DFT results

The (100) surface of SmVO3 (Pnma) (ending in 2 O over Sm, from the bulk band edges) was studied in HSE06 (remark: 4f levels left out), where its valence band maximum below the vacuum level equals 5.13 eV.